DFT results

Task: estimate the r²SCAN result for Co3RhS8 (R-3, no. 148).
Answer: calculated energy band gap 0.00 eV